DFT results

When the reactant complex of the gas-phase protolysis Ta(N(CH3)2)5 + H2O2 → Ta(N(CH3)2)4(OOH) + HN(CH3)2 (spin-zero state) is calculated with ωB97X-D3(BJ), the Ta-N distance (bond that the reaction breaks) is 2.13 Å, the Ta-N Mayer bond order (bond that the reaction breaks) is 0.81, the H-O distance (bond that the reaction breaks) is 1.01 Å, the H-O Mayer bond order (bond that the reaction breaks) is 0.85, the Ta-O distance (bond that the reaction forms) is 2.47 Å and the Ta-O Mayer bond order (bond that the reaction forms) is 0.38.
We ran ωB97X-D3(BJ) on the protonolysis reaction Ta(NH2)2Cl3(g) + NH3(g) → Ta(NH2)3Cl2(g) + HCl(g) and found that its Ta-N distance (new bond in the first product) is 1.99 Å, its Ta-N Mayer bond order (new bond in the first product) is 1.22, its Hirshfeld charge on the Ta in the first product is 0.71 e, its H-Cl distance (new bond in the second product) is 1.28 Å and its H-Cl Mayer bond order (new bond in the second product) is 0.99.